Computed values

Ag<sub>3</sub>Zn<sub>4</sub> (space group I4/mmm) was studied in r²SCAN, where its ħω_p (intraband, unscreened) equals 8.88 eV, its smallest principal Drude plasma energy ħω_p equals 8.81 eV, its energy of the lowest plasmon mode equals 9.43 eV, its plasmonic FOM (−Re ε/Im ε) at 633 nm equals 0.75, its solar absorptance at zero transmittance equals 20 % and its visible light transmittance of a 10 nm film equals 23 %.

TaW<sub>7</sub> (space group R-3m) was studied in r²SCAN, where its ħω_p (intraband, unscreened) equals 6.40 eV, its solar absorptance at zero transmittance equals 38 %, its visible light transmittance of a 10 nm film equals 19 %, its spectral extent of optical hyperbolicity equals 0.00 eV and its ⟨ε<sub>2</sub>^inter⟩ (800–2500 nm) equals 27.

La<sub>2</sub>RhGe (space group P2<sub>1</sub>/m) was studied in r²SCAN, where its ħω_p (intraband, unscreened) equals 2.68 eV, its smallest principal Drude plasma energy ħω_p equals 1.73 eV, its energy of the lowest plasmon mode equals 11.45 eV, its solar absorptance at zero transmittance equals 49 %, its visible light transmittance of a 10 nm film equals 30 % and its spectral extent of optical hyperbolicity equals 0.00 eV.

monoclinic HfMgSc2P4 (space group P2/m, #10) was studied in r²SCAN, where its ħω_p (intraband, unscreened) equals 2.28 eV, its smallest principal Drude plasma energy ħω_p equals 2.21 eV, its energy of the lowest plasmon mode equals 18.00 eV, its solar absorptance at zero transmittance equals 58 %, its visible light transmittance of a 10 nm film equals 29 % and its spectral extent of optical hyperbolicity equals 0.00 eV.

Within r²SCAN, La<sub>4</sub>Pt<sub>7</sub> (space group C222) is found to have a ħω_p (intraband, unscreened) of 2.44 eV, a smallest principal Drude plasma energy ħω_p of 2.12 eV, an energy of the lowest plasmon mode of 11.71 eV, a solar absorptance at zero transmittance of 51 %, a visible light transmittance of a 10 nm film of 30 % and a spectral extent of optical hyperbolicity of 0.00 eV.

ScPd<sub>3</sub> (space group P6<sub>3</sub>/mmc) was studied in r²SCAN, where its ħω_p (intraband, unscreened) equals 3.64 eV, its smallest principal Drude plasma energy ħω_p equals 3.40 eV, its energy of the lowest plasmon mode equals 9.28 eV, its solar absorptance at zero transmittance equals 45 %, its visible light transmittance of a 10 nm film equals 14 % and its spectral extent of optical hyperbolicity equals 0.00 eV.

LiPdH (space group P4/mmm) was studied in r²SCAN, where its ħω_p (intraband, unscreened) equals 5.86 eV, its smallest principal Drude plasma energy ħω_p equals 5.46 eV, its interband absorption edge equals 1.46 eV, its solar absorptance at zero transmittance equals 44 %, its visible light transmittance of a 10 nm film equals 45 % and its spectral extent of optical hyperbolicity equals 0.00 eV.

SmZn (space group Pm-3m) was studied in r²SCAN, where its ħω_p (intraband, unscreened) equals 4.10 eV, its energy of the lowest plasmon mode equals 12.41 eV, its plasmonic FOM (−Re ε/Im ε) at 633 nm equals 0.07, its solar absorptance at zero transmittance equals 44 %, its visible light transmittance of a 10 nm film equals 24 % and its ⟨ε<sub>2</sub>^inter⟩ (800–2500 nm) equals 24.

Within r²SCAN, Ti<sub>9</sub>In<sub>2</sub>Ga (space group P4/mmm) is found to have a ħω_p (intraband, unscreened) of 2.89 eV, a smallest principal Drude plasma energy ħω_p of 2.69 eV, an energy of the lowest plasmon mode of 14.92 eV, a plasmonic FOM (−Re ε/Im ε) at 633 nm of 0.25, a solar absorptance at zero transmittance of 44 % and a visible light transmittance of a 10 nm film of 24 %.

Within r²SCAN+rVV10, CaLaY<sub>2</sub>Te<sub>4</sub> (space group P2/m) is found to have a ħω_p (intraband, unscreened) of 4.14 eV, a smallest principal Drude plasma energy ħω_p of 3.89 eV, an energy of the lowest plasmon mode of 15.19 eV, a solar absorptance at zero transmittance of 54 %, a visible light transmittance of a 10 nm film of 80 % and a spectral extent of optical hyperbolicity of 0.00 eV.

Within r²SCAN+rVV10, AgIn<sub>3</sub>Bi<sub>2</sub> (space group Cmcm) is found to have a ħω_p (intraband, unscreened) of 5.15 eV, a smallest principal Drude plasma energy ħω_p of 4.27 eV, an energy of the lowest plasmon mode of 11.12 eV, a plasmonic FOM (−Re ε/Im ε) at 633 nm of 0.63, a solar absorptance at zero transmittance of 25 % and a visible light transmittance of a 10 nm film of 11 %.

Y2ScMgO (space group P4/mmm) was studied in r²SCAN, where its ħω_p (intraband, unscreened) equals 3.02 eV, its smallest principal Drude plasma energy ħω_p equals 2.90 eV, its energy of the lowest plasmon mode equals 7.39 eV, its solar absorptance at zero transmittance equals 48 %, its visible light transmittance of a 10 nm film equals 28 % and its spectral extent of optical hyperbolicity equals 0.00 eV.